DFT results

| crystal | case | method | remark | ¹⁷O QCC (C_Q) [MHz] | EFG asymmetry parameter η |
|---|---|---|---|---|---|
| non-crystalline InGaZnO4 formed by cooling at 3 kelvin per picosecond | O atom (bonded to 1 In, 2 Ga and 1 Zn; 2.81 Å from the defect) at an O vacancy (charge 0; the missing O was bonded to 1 In, 1 Ga and 2 Zn; nearest metals In at 1.5 Å, Ga at 1.8 Å, Zn at 2.2 Å, Zn at 2.7 Å and Ga at 3.5 Å) | r2SCAN | such values missed their lab check; a learned potential made the glass; includes a lasting rearrangement of the glass | -2.98 | 0.11 |